Computed values

Calculations on C5N4 in R3c, #161 with mBJ yield a mean electron mass of 4.38 m_e.
With mBEEF, we obtain for CaB2S4 in I4/m, #87 (remark: doubtful) a mean electron mass of 1.81 m_e.
With LDA, we obtain for Mg3AsCl3 in Pm, #6 a mean electron mass of 0.28 m_e.
With PBEsol, we obtain for Na2TlBr3 in Immm, #71 a mean electron mass of 0.58 m_e.
With PBEsol+D3, we obtain for COTe in R3m, #160 (pressurized to 2 GPa) a mean electron mass of 0.74 m_e.
Calculations on silane in I-43m, #217 ((111)-plane biaxial strain: -1.6%) with r2SCAN+rVV10 (remark: doubtful) yield a mean electron mass of 0.81 m_e.
Calculations on BTe in Fmm2, #42 (+1.12% [010]/[100] shear strain) with r2SCAN+rVV10 (remark: doubtful) yield a mean electron mass of 0.36 m_e.
With HSE06, we obtain for MgCdO2 in P4/nmm, #129 a mean electron mass of 0.28 m_e.
With r2SCAN+D3(BJ), we obtain for LiAuCl2 in R-3m, #166 a mean electron mass of 0.62 m_e.
With HSE06, we obtain for Ga2Al4AsP5 in P3m1, #156 a mean electron mass of 0.33 m_e.
Calculations on InAlB2N4 in I-42m, #121 with LDA (remark: doubtful) yield a mean electron mass of 0.38 m_e.
With PBEsol, we obtain for TlTaF6 in R-3, #148 (remark: doubtful) a mean electron mass of 3.48 m_e.
Calculations on BeZn6Se7 in R3m, #160 with HSE06 yield a mean electron mass of 0.15 m_e.
Calculations on C16H11BrO in P1, #1 with r2SCAN+rVV10+SOC (remark: doubtful) yield a mean electron mass of 5.05 m_e.
With r²SCAN, we obtain for Pb3ZrTi2O9 in P4/mmm (at 1.5 GPa) a mean electron mass of 0.78 m_e.
Calculations on Ag7Zr6F31 in R-3 (+1% uniaxial strain along [11-20]) with r²SCAN yield a mean electron mass of 0.75 m_e.